Simulation summary

compound  symmetry  system  method  calculated widest gap near the Fermi level [eV]  calculated gap between filled and empty levels [eV]
HfSnS2Se2  C2, no. 5  Sb_Sn defect, 1 out of 5  r²SCAN  0.760  0.161